Computed values

Ge3C [P63mc], neutral Ge vacancy (next to 1 C), 32-atom cell; GFN1-xTB (tight binding); DOS near EF (about ±0.4 eV): 0.211 states/eV per atom
trigonal ordered Sn0.125Ge0.25Si0.625 [P3m1, trigonal], Al(Ge) (next to 1 Ge and 3 Si), 1-in-8 replacement; DFT-PBEsol; DOS near EF (about ±0.4 eV): 0.102 states/eV per atom